Calculated properties

- CsCl-type TiOs: PET-OMAD-S (machine-learned potential) shear modulus (Hill average) 119.2 GPa, Young's modulus (Hill average) 305.8 GPa, elastic constant C11 406.5 GPa, elastic constant C12 147.6 GPa, elastic constant C44 112.9 GPa, Poisson's ratio (Hill average) 0.282